compound & case & functional & remark & result \\
\hline
clean (-111) face of ZrO2 in the monoclinic phase & C atom (in CH3S; bonded to 3 H and S) of reacted MeSH (split into CH3S (on Zr) and H (on O)), coverage 0.75 per nm² & r²SCAN ΔSCF on r²SCAN+rVV10 geometries & its lab check passed, but had no case like this; other products may be lower & core-level C 1s binding energy (from the vacuum level of the adsorbate-free surface, calibrated to one measured line) 290.07 eV \\
H diffusing along a symmetric Σ5 (310)[001] tilt boundary in BCC molybdenum & - & DFT-PBEsol & the same calculation in r2SCAN missed its lab check & activation energy including any defect formation (along [001]) 0.46 eV; activation energy including any defect formation (along [1-30]) 0.46 eV; activation energy in the easiest direction minus the bulk's 0.30 eV; activation energy in the easiest direction minus the bulk's, plus the segregation energy -0.55 eV \\